crystal, space group, case, method, remark, gallium-69 contact hyperfine constant [MHz], dipolar hyperfine coupling T(⁶⁹Ga) (A∥ = A_iso + 2T) [MHz]
wurtzite GaN, P63mc, "Ca on Ga's site next to Mg on Ga's site, charge 0, spin 1, about C1 symmetry, nucleus: Ga with 4 N at 1.92 to 1.96 Å, 4.02 Å from the atom with the most spin", PBEsol on HSE06 geometries, the isotropic part lacks core polarization, -26.4, 1.08